Computed values

Crystal; Symmetry; Case; Functional; Result
NaZnAs; P4/nmm, tetragonal; under biaxial strain of -2.25% in the (001) plane, other dimensions fixed; PET-MAD-S 1.6+D3(BJ) (machine-learned potential); "energy difference ΔE with respect to the unstrained lattice 7.946 meV atom⁻¹; avg. in-plane stress (+ = tension) -3.108 GPa"
NaCl-type InTe; -; ε_biax = -2% in the (111) plane; DFT (r2SCAN); intrinsic resistivity at 300 K 22.6 micro-ohm cm